Computed values

| formula | space group | method | result |
|---|---|---|---|
| YPd5P | P4/mmm | r²SCAN | interband ε2 (3 eV) 12; interband ε2 (5 eV) 11 |
| Mg1 Sr1 Zn1 | P4/nmm, No. 129 | r²SCAN | interband ε2 (3 eV) 6.0; interband ε2 (5 eV) 2.5 |
| Sc3Ni2In3 | P-62m | r²SCAN | interband ε2 (0.5 eV) 52; interband ε2 (0.75 eV) 44; interband ε2 (1 eV) 48; interband ε2 (1.25 eV) 28; interband ε2 (1.5 eV) 23; interband ε2 (2 eV) 17 |
| Ba1 La1 O6 Ti2 | P4/mmm, No. 123 | r²SCAN+U | interband ε2 (3 eV) 0.17; interband ε2 (5 eV) 5.1 |
| Ca3 Ga4 Ir2 | C2/m, No. 12 | r²SCAN | interband ε2 (0.5 eV) 70; interband ε2 (0.75 eV) 47; interband ε2 (1 eV) 32; interband ε2 (1.25 eV) 24; interband ε2 (1.5 eV) 18; interband ε2 (2 eV) 12 |
| Mg3Pd2PtZn3 | P-62m | r²SCAN | interband ε2 (0.5 eV) 91; interband ε2 (0.75 eV) 55; interband ε2 (1 eV) 34; interband ε2 (1.25 eV) 21; interband ε2 (1.5 eV) 13; interband ε2 (2 eV) 8.8 |
| Cu1 Ga1 Ni2 | Pmmn, No. 59 | r²SCAN | interband ε2 (0.5 eV) 32; interband ε2 (0.75 eV) 21; interband ε2 (1 eV) 23; interband ε2 (1.25 eV) 22; interband ε2 (1.5 eV) 19; interband ε2 (2 eV) 14 |
| As1 N2 S1 Zr4 | P6̄m2, No. 187 | r²SCAN | interband ε2 (3 eV) 13; interband ε2 (5 eV) 6.4 |
| BaSrAu | I4mm | r²SCAN+rVV10 | interband ε2 (0.5 eV) 16; interband ε2 (0.75 eV) 21; interband ε2 (1 eV) 22; interband ε2 (1.25 eV) 24; interband ε2 (1.5 eV) 18; interband ε2 (2 eV) 9.1 |
| Nb1 Ni1 Zn1 | Pmma, No. 51 | r²SCAN | interband ε2 (0.5 eV) 43; interband ε2 (0.75 eV) 43; interband ε2 (1 eV) 42; interband ε2 (1.25 eV) 35; interband ε2 (1.5 eV) 35; interband ε2 (2 eV) 31 |
| Cu2 Pd3 Ti2 | C2/m, No. 12 | r²SCAN | interband ε2 (3 eV) 23; interband ε2 (5 eV) 7.7 |
| C2 Ga2 Mo1 Ta3 | P3m1, No. 156 | r²SCAN | interband ε2 (3 eV) 18; interband ε2 (5 eV) 8.8 |